Computed values

Task: estimate the r²SCAN+rVV10 result for polar orthorhombic (Pca21) Hf0.5Zr0.5O2 with Pr on 6.25% of the cation sites and compensating vacancies on 1.56% of the O sites (stress-free, one quasi-random Hf15Zr15Pr2O63 cell, lowest unconstrained path found for polarization reversal in 32 formula units) (remark: 4f levels left out).
Answer: V‡ per cation site 33.70 Å^3 and computed VBM–CBM gap (at the transition state) 4.06 eV

Task: estimate the r²SCAN+rVV10 result for Ga-substituted Pbca Hf₀.₅Zr₀.₅O₂ (antipolar orthorhombic), Ga/(all cations) = 12.5%, compensating O vacancy site fraction = 3.12% (epitaxially strained to the (111) plane of the polar phase at -2% biaxial strain, in its own lowest-energy orientation, single Hf₁₄Zr₁₄Ga₄O₆₂ SQS).
Answer: cell volume normalised by the number of cation sites 32.34 Å^3 and in-plane film stress, averaged over the two in-plane directions (tensile > 0) -4.6 GPa

Task: estimate the r²SCAN+rVV10 result for HfO₂:Ce (Pca2₁, Ce on 6.25% of cation sites) (epitaxially strained to the (001) plane of the polar phase at +3% biaxial strain, in its own lowest-energy orientation, single Hf₃₀Ce₂O₆₄ SQS).
Answer: cell volume normalised by the number of cation sites 34.84 Å^3 and in-plane film stress, averaged over the two in-plane directions (tensile > 0) 8.9 GPa

Q: What does r²SCAN+rVV10 give for Zn/Hf co-substituted GaN in the layered hexagonal phase, kept flat, with cation-site fractions of 16.7% and 16.7%, respectively (0% biaxial strain relative to the wurtzite phase's (0001) plane, one Ga₃₂Zn₈Hf₈N₄₈ SQS cell)?
A: The cell volume normalised by the number of cation sites is 22.96 Å^3, the unit-cell c/a ratio is 1.532 and the in-plane film stress, averaged over the two in-plane directions (tensile > 0) is -16.9 GPa.

Q: What does r²SCAN+rVV10 give for polar orthorhombic (Pca21) ZrO2 with Zn on 3.12% of the cation sites and compensating vacancies on 1.56% of the O sites ((001) film at +2% biaxial strain, one quasi-random Zr31ZnO63 cell, uniform polarization reversal with oxygen crossing the cation planes, through Pbcm)?
A: The V‡ per cation site is 33.81 Å^3 and the computed VBM–CBM gap (at the transition state) is 3.38 eV.

Q: What does r²SCAN+rVV10 give for polar orthorhombic (Pca21) HfO2 with Gd on 6.25% of the cation sites and compensating vacancies on 1.56% of the O sites ((001) film at +1% biaxial strain, one quasi-random Hf30Gd2O63 cell, uniform polarization reversal through the tetragonal structure) (remark: the tetragonal structure is no minimum here, so the path may pass by others; 4f levels left out)?
A: The V‡ per cation site is 34.05 Å^3 and the computed VBM–CBM gap (at the transition state) is 4.13 eV.

Q: What does r²SCAN+rVV10 give for polar orthorhombic (Pca21) ZrO2 with Ca on 6.25% of the cation sites and W on 6.25% of the cation sites (stress-free, one quasi-random Zr28Ca2W2O64 cell, uniform polarization reversal through the tetragonal structure)?
A: The V‡ per cation site is 34.26 Å^3 and the computed VBM–CBM gap (at the transition state) is 3.18 eV.

Q: What does r²SCAN+rVV10 give for polar orthorhombic (Pca21) ZrO2 with Mg on 3.12% of the cation sites and W on 3.12% of the cation sites (stress-free, one quasi-random Zr30MgWO64 cell, uniform polarization reversal with oxygen crossing the cation planes, through Pbcm)?
A: The V‡ per cation site is 32.92 Å^3 and the computed VBM–CBM gap (at the transition state) is 2.79 eV.

Q: What does r²SCAN+rVV10 give for wurtzite ZnO with Sc on 8.33% of the cation sites and compensating vacancies on 4.17% of the cation sites (stress-free, one quasi-random Zn42Sc4O48 cell, uniform polarization reversal through the layered hexagonal structure)?
A: The V‡ per cation site is 22.66 Å^3, the saddle-point c/a ratio is 1.303 and the computed VBM–CBM gap (at the transition state) is 1.70 eV.

Q: What does r²SCAN+rVV10 give for zinc blende ZnS doped with 33.3% Mg on the cation sites (fully relaxed Zn₃₂Mg₁₆S₄₈ supercell, one special quasi-random structure)?
A: The cell volume normalised by the number of cation sites is 40.73 Å^3.

Q: What does r²SCAN+rVV10 give for layered-hexagonal Al₀.₇₅Sc₀.₂₅N (constrained flat) with O at a 6.25% anion-site fraction and cation vacancies at a 2.08% cation-site fraction for charge balance (-1% biaxial strain relative to the wurtzite phase's (0001) plane, one Al₃₅Sc₁₂N₄₅O₃ SQS cell)?
A: The cell volume normalised by the number of cation sites is 19.89 Å^3, the unit-cell c/a ratio is 1.417 and the in-plane film stress, averaged over the two in-plane directions (tensile > 0) is -32.7 GPa.

Q: What does r²SCAN+rVV10 give for Sc/Cl co-substituted polar orthorhombic ZrO₂, Sc at 3.12% of the cation sublattice and Cl at 1.56% of the anion sublattice (unstressed, a single quasi-random Zr₃₁ScO₆₃Cl supercell, uniform P reversal in which polar and spacer layers trade places) (remark: the band's highest image may be no saddle; another path to the same state is lower)?
A: The V‡ per cation site is 36.85 Å^3 and the computed VBM–CBM gap (at the transition state) is 4.94 eV.

Task: estimate the r²SCAN+rVV10 result for tetragonal (P42/nmc) ZrO2 with Nd on 6.25% of the cation sites and compensating vacancies on 1.56% of the O sites (clamped to the polar phase's (111) plane at -2% biaxial strain, in its own lowest orientation, one quasi-random Zr30Nd2O63 cell).
Answer: cell volume normalised by the number of cation sites 33.74 Å^3 and in-plane film stress, averaged over the two in-plane directions (tensile > 0) -3.9 GPa

Task: estimate the r²SCAN+rVV10 result for Ti/C co-substituted zinc-blende Al₀.₆₇Sc₀.₃₃N with cation-site Ti and anion-site C fractions of 8.33% and 8.33% respectively (fully relaxed Al₂₈Sc₁₆Ti₄C₄N₄₄ supercell, one special quasi-random structure).
Answer: cell volume normalised by the number of cation sites 23.76 Å^3

Q: What does r²SCAN+rVV10 give for polar orthorhombic (Pca21) HfO2 with Ca on 3.12% of the cation sites and Nb on 6.25% of the cation sites (stress-free, one quasi-random Hf29Nb2CaO64 cell, lowest unconstrained path found for polarization reversal in 32 formula units)?
A: The V‡ per cation site is 32.89 Å^3 and the computed VBM–CBM gap (at the transition state) is 3.61 eV.

Q: What does r²SCAN+rVV10 give for zinc-blende-type AlN alloyed with Ga and Gd at cation fractions of 16.7% and 16.7%, respectively (fully relaxed Al₃₂Ga₈Gd₈N₄₈ supercell, one special quasi-random structure)?
A: The cell volume normalised by the number of cation sites is 23.35 Å^3.

Q: What does r²SCAN+rVV10 give for Pca2₁ HfO₂ with 6.25% Ca on cation sites, compensated by vacancies on 3.12% of O sites (uniform switching through the tetragonal structure, (111) film, ε_biax = 0%, one quasirandom Hf₃₀Ca₂O₆₂ cell) (remark: the tetragonal structure is distorted)?
A: The V‡ per cation site is 33.68 Å^3 and the computed VBM–CBM gap (at the transition state) is 4.24 eV.

Q: What does r²SCAN+rVV10 give for Pca2₁ HfO₂ with 6.25% Y on cation sites, compensated by vacancies on 1.56% of O sites ((111) film, -1% biaxial strain, Hf₃₀Y₂O₆₃ SQS cell, homogeneous polarization switching via Pbcm with O crossing the cation planes)?
A: The V‡ per cation site is 32.58 Å^3 and the computed VBM–CBM gap (at the transition state) is 3.80 eV.

Task: estimate the r²SCAN+rVV10 result for Ca/Ti co-substituted Al₀.₇₅Sc₀.₂₅N in the layered hexagonal phase, kept flat, with cation-site fractions of 8.33% and 8.33%, respectively (fully relaxed Al₂₈Sc₁₂Ti₄Ca₄N₄₈ supercell, one special quasi-random structure).
Answer: cell volume normalised by the number of cation sites 22.50 Å^3 and unit-cell c/a ratio 1.249